First-principles data

Within optB88-vdW, Cu3Ag3Sn2Sb2 (space group Pm) (remark: doubtful: it includes the strain energy of another functional's geometry) is found to have an energy of mixing from Ag3SnSb and Cu3SnSb in the P21/m structure of 9.199 meV/atom.